DFT results

HSE06, as a correction to r²SCAN+rVV10 gives the (001) surface of Cd3Zn(SH)SeS2Cl (space group P21/m) (remark: about 1.1 eV more on a face of like energy) an ionisation energy (IE) of the most stable crystal face calculated with HSE06 of 6.24 eV and an EA (HSE06) of 3.82 eV.

HSE06, as a correction to r²SCAN+rVV10 gives Ag2HgSnSe3S(110) (space group Cm, no. 8) an ionisation energy (IE) of the most stable crystal face calculated with HSE06 of 5.79 eV and an EA (HSE06) of 5.19 eV.

HSE06, as a correction to r²SCAN gives the (0001) surface of K2BaO2 (space group P-3m1) an ionisation energy (IE) of the most stable crystal face calculated with HSE06 of 1.88 eV and an EA (HSE06) of -1.75 eV.

HSE06, as a correction to r²SCAN+rVV10 predicts that the (001) surface of Ge2As2S6ClF (space group P-1) has an ionisation energy (IE) of the most stable crystal face calculated with HSE06 of 7.37 eV and an EA (HSE06) of 4.49 eV.

HSE06, as a correction to r²SCAN+rVV10 gives half-Heusler HfIrSb(110) an ionisation energy (IE) of the most stable crystal face calculated with HSE06 of 4.45 eV and an EA (HSE06) of 2.68 eV.

HSE06, as a correction to r²SCAN+rVV10 gives the (100) surface of In2(NH2)S2F (space group C2/m) an ionisation energy (IE) of the most stable crystal face calculated with HSE06 of 6.87 eV and an EA (HSE06) of 4.96 eV.

HSE06, as a correction to r²SCAN+rVV10 gives Cd2Zn2(SH)S3Br(001) (space group P21/m, no. 11) an ionisation energy (IE) of the most stable crystal face calculated with HSE06 of 7.36 eV and an EA (HSE06) of 4.50 eV.

HSE06, as a correction to r²SCAN+rVV10 gives the (100) surface of InNHCl (space group P21/c) an ionisation energy (IE) of the most stable crystal face calculated with HSE06 of 7.20 eV and an EA (HSE06) of 3.47 eV.

HSE06, as a correction to r²SCAN+rVV10 gives the (001) surface of Cd6(OH)S5Cl (space group P21/m) an ionisation energy (IE) of the most stable crystal face calculated with HSE06 of 7.60 eV and an EA (HSE06) of 5.27 eV.

HSE06, with the vacuum from r²SCAN predicts that the (001) surface of Ba2SrTa2O5N2 (space group I4/mmm) has an ionisation energy (IE) of the most stable crystal face calculated with HSE06 of 3.27 eV and an EA (HSE06) of 1.02 eV.

HSE06, as a correction to r²SCAN predicts that the (010) surface of wolframite-type ScTaO4 (space group P2/c) has an ionisation energy (IE) of the most stable crystal face calculated with HSE06 of 8.18 eV and an EA (HSE06) of 2.35 eV.

HSE06, as a correction to r²SCAN+rVV10 gives Y2Sc2C3(100) (space group I213, no. 199) an ionisation energy (IE) of the most stable crystal face calculated with HSE06 of 2.95 eV and an EA (HSE06) of 1.77 eV.

HSE06, as a correction to r²SCAN gives Rb2LiY4CuTa8O28(100) (space group C2, no. 5) an ionisation energy (IE) of the most stable crystal face calculated with HSE06 of 3.81 eV and an EA (HSE06) of 0.56 eV.

HSE06, as a correction to r²SCAN gives the (100) surface of rock-salt BaO (space group Fm-3m) an ionisation energy (IE) of the most stable crystal face calculated with HSE06 of 3.70 eV and an EA (HSE06) of 0.38 eV. Experimentally, BaO (Fm-3m) has an ionisation energy of 5 eV (photoemission threshold) and an electron affinity of 1.3 eV.

HSE06, as a correction to r²SCAN+rVV10 gives K2SeS4(001) (space group P212121, no. 19) an ionisation energy (IE) of the most stable crystal face calculated with HSE06 of 4.78 eV and an EA (HSE06) of 2.32 eV.

HSE06, as a correction to r²SCAN+rVV10 gives SiTeS(100) (space group P21/c, no. 14) an ionisation energy (IE) of the most stable crystal face calculated with HSE06 of 5.89 eV and an EA (HSE06) of 3.39 eV.